At the rev-vdW-DF2 level, the reaction Cu(hfac)(cod)* → Cu(cyclo[CH2CH2CHCHCH2CHCHCH])(hfac)* + H* on Al-terminated θ-CuAl2(001) precovered with 3.8 C2H5 per nm² (1.83 nm² cell, cod: 1,5-cyclooctadiene, hfac: hexafluoroacetylacetonate) (remark: this method missed its lab check on clean surfaces' barriers; the layer rearranges into a higher form than its reference, and a lower one may exist; an adsorbed state may be short-lived; it may split as it lands; the surface itself rearranges) shows a forward barrier E_a,fwd, referenced to the adsorbed reactant of 1.43 eV.

According to RPBE//rev-vdW-DF2, the surface reaction CHCOH* → CCOH* + H* over η2-CuAl(001) (Al/Cu termination, b < c < a setting) has a forward barrier E_a,fwd, referenced to the adsorbed reactant of 1.98 eV and a transition-state energy relative to the gas-phase reactant of -0.08 eV.

According to RPBE//rev-vdW-DF2, the reaction MoO2(acac)2* → MoO(acac)2* + O* on Mo(110) precovered with 9.1 O per nm² (1.75 nm² cell, acac: acetylacetonate) (remark: the saddle is mainly another motion than the bond's breaking) has a forward barrier E_a,fwd, referenced to the adsorbed reactant of 0.63 eV and a transition-state energy relative to the gas-phase reactant of -0.69 eV.

According to r2SCAN+rVV10//rev-vdW-DF2, the reaction Ru(C2H5)Cp(CO)2* → Ru(C2H5)Cp(CO)* + CO* on Ru(0001) precovered with 5.0 O per nm² (1.59 nm² cell) (remark: the same calculation in rev-vdW-DF2 missed its lab check on clean surfaces' barriers) has a forward barrier E_a,fwd, referenced to the adsorbed reactant of 0.07 eV, a transition-state energy relative to the gas-phase reactant of -2.60 eV and a change in transition-state energy from the clean surface, with both energies relative to the gas of 0.57 eV.

At the r2SCAN+rVV10//rev-vdW-DF2 level, the reaction Rh(cod)(Cp)* → Rh(cod)* + (Cp)* on Rh(111) precovered with 1.3 (Cp) per nm² (1.57 nm² cell, cod: 1,5-cyclooctadiene) (remark: the same calculation in rev-vdW-DF2 missed its lab check on clean surfaces' barriers; the path may rise further; only an estimate, as no saddle converged; the slab's lower magnetic state isn't used) shows a forward barrier E_a,fwd, referenced to the adsorbed reactant of 0.63 eV.

According to RPBE//rev-vdW-DF2, the reaction CH3CH2C* → CH3CHC* + H* on Al-terminated Ni2Al3(10-11) has a forward barrier E_a,fwd, referenced to the adsorbed reactant of 1.19 eV.

At the optB88-vdW//rev-vdW-DF2 level, the bond scission of adsorbed CHCHCHCHC that gives CCHCHCHC* and H* on platinum (111) (remark: the same calculation in rev-vdW-DF2 missed its lab check) shows a forward barrier E_a,fwd, referenced to the adsorbed reactant of 0.63 eV.

According to rev-vdW-DF2, CH3CC* → CH2CC* + H* on the Si-terminated Mo5Si3(110) surface (remark: this method missed its lab check; the barrier may be too low, as DFT didn't follow the whole path) has a forward barrier E_a,fwd, referenced to the adsorbed reactant of 1.41 eV.

According to r2SCAN+rVV10//rev-vdW-DF2, the formation of CH3O* and H* from CH3OH* on the Ir(211) slab with Cp preadsorbed at a surface density of 1.6 nm⁻² (lateral cell area: 1.82 nm²) (remark: the same calculation in rev-vdW-DF2 missed its lab check on clean surfaces' barriers) has a forward barrier E_a,fwd, referenced to the adsorbed reactant of 0.57 eV and an E_a,rev (from separately adsorbed products) of 1.43 eV.

According to rev-vdW-DF2, the reaction TaH(NH3)Cp2* → TaH(NH2)Cp2* + H* on N-terminated ε-TaN(10-11) (remark: this method missed its lab check; an adsorbate's ring lies on the surface, and has nearly left its metal) has a forward barrier E_a,fwd, referenced to the adsorbed reactant of 0.68 eV.

According to RPBE//rev-vdW-DF2, the reaction RuCl2(CO)3* → RuCl2(CO)2* + CO* on Ru/Si-terminated CsCl-type RuSi(110) precovered with 6.2 CH3 per nm² (lateral cell area: 0.97 nm²) (remark: the surface itself rearranges; the layer rearranges into a higher form than its reference, and a lower one may exist; an adsorbed state may be short-lived; the reactant is unbound in this method, so this means little) has a forward barrier E_a,fwd, referenced to the adsorbed reactant of 0.61 eV.

According to r2SCAN+rVV10//rev-vdW-DF2, Ni(iPr-amd)2* → Ni(CH3CH(CH3)NC(CH3)NC(CH3)CH3)(iPr-amd)* + H* on Al/Ni-terminated NiAl(110) precovered with 7.3 CH3 per nm² (1.64 nm² cell, iPr-amd: N,N'-diisopropylacetamidinate) (remark: the same calculation in rev-vdW-DF2 missed its lab check on clean surfaces' barriers) has a forward barrier E_a,fwd, referenced to the adsorbed reactant of 1.42 eV and a transition-state energy relative to the gas-phase reactant of 0.18 eV.